{"compound": "diamond cubic Si", "space_group": "Fd-3m", "system": "interstitial P atom", "method": "r2SCAN", "remark": "may be far off, from a poor partition", "Bader charge of the P atom in charge state +1 [e]": -1.04, "Bader charge of the P atom in charge state 0 [e]": -1.24, "Bader charge of the P atom in charge state -1 [e]": -1.46}
{"compound": "sinoite (Si2ON2)", "system": "substitutional P impurity at the N site", "method": "r2SCAN", "Bader charge of the P atom in charge state +1 [e]": -1.52, "Bader charge of the P atom in charge state 0 [e]": -2.01, "Bader charge of the P atom in charge state -2 [e]": -1.83}
{"compound": "rutile TiO2", "system": "substitutional P impurity at the O site", "method": "r2SCAN", "remark": "this charge state isn't settled", "Bader charge of the P atom in charge state +7 [e]": 3.90, "Bader charge of the P atom in charge state +5 [e]": 2.41, "Bader charge of the P atom in charge state -1 [e]": -0.79}
{"compound": "3C-SiC", "system": "interstitial P atom", "method": "r2SCAN", "remark": "the guest may have taken a host atom's site", "Bader charge of the P atom in charge state +5 [e]": 2.46, "Bader charge of the P atom in charge state +3 [e]": 1.46}
{"compound": "h-BN", "space_group": "P63/mmc", "system": "interstitial P", "method": "r2SCAN+rVV10", "Bader charge of the P atom in charge state +3 [e]": 1.91, "Bader charge of the P atom in charge state +2 [e]": 1.17, "Bader charge of the P atom in charge state +1 [e]": 0.54, "Bader charge of the P atom in charge state 0 [e]": 0.12, "Bader charge of the P atom in charge state -1 [e]": -0.23, "Bader charge of the P atom in charge state -2 [e]": -0.68}
{"compound": "ceria (CeO2)", "space_group": "Fm-3m", "system": "substitutional P impurity at the O site", "method": "r2SCAN", "Bader charge of the P atom in charge state +7 [e]": 3.87, "Bader charge of the P atom in charge state +5 [e]": 2.43, "Bader charge of the P atom in charge state +3 [e]": 1.44, "Bader charge of the P atom in charge state -1 [e]": -0.78}
{"compound": "Si2CN4", "space_group": "Aea2", "system": "substitutional P impurity at the Si site", "method": "r2SCAN", "Bader charge of the P atom in charge state +1 [e]": 3.71, "Bader charge of the P atom in charge state -1 [e]": 2.13}
{"compound": "alpha-As2Te3", "space_group": "C2/m", "system": "substitutional P impurity at the As site, Wyckoff position 4i, 3-fold coordinated by Te, average bond length 2.67 Å", "method": "r2SCAN+rVV10", "Bader charge of the P atom in charge state 0 [e]": -0.16}
{"compound": "Pb2ZrTiO6", "space_group": "R3m", "system": "interstitial P atom", "method": "r2SCAN", "Bader charge of the P atom in charge state +5 [e]": 3.29, "Bader charge of the P atom in charge state +3 [e]": 2.51, "Bader charge of the P atom in charge state -1 [e]": 0.05}
{"compound": "beta-Ga2O3", "space_group": "C2/m", "system": "P on O's site, on the 4i site with 3 Ga neighbours at a mean 1.87 Å", "method": "r2SCAN", "Bader charge of the P atom in charge state +5 [e]": 2.43, "Bader charge of the P atom in charge state +1 [e]": 0.04, "Bader charge of the P atom in charge state -1 [e]": -0.97}
{"compound": "corundum (Al2O3)", "system": "substitutional P impurity at the O site", "method": "r2SCAN", "Bader charge of the P atom in charge state -1 [e]": -2.29}
{"compound": "HfSiO4", "space_group": "I41/amd", "system": "P on Si's site", "method": "r2SCAN", "Bader charge of the P atom in charge state +1 [e]": 3.90, "Bader charge of the P atom in charge state -1 [e]": 2.37}
{"compound": "CuAu-ordered GaAlAs2", "system": "substitutional P impurity at the Al site, alloy with an ordered atomic arrangement", "method": "r2SCAN", "Bader charge of the P atom in charge state +2 [e]": -0.11, "Bader charge of the P atom in charge state +1 [e]": -0.01, "Bader charge of the P atom in charge state 0 [e]": -0.17, "Bader charge of the P atom in charge state -1 [e]": -0.28}
{"compound": "ZnInGaO4", "space_group": "R3m", "system": "P on Zn's site", "method": "r2SCAN", "Bader charge of the P atom in charge state +3 [e]": 3.88}
{"compound": "Y3Al5O12 garnet", "system": "substitutional P impurity at the Y site", "method": "r2SCAN", "Bader charge of the P atom in charge state +2 [e]": 3.88, "Bader charge of the P atom in charge state 0 [e]": 2.23}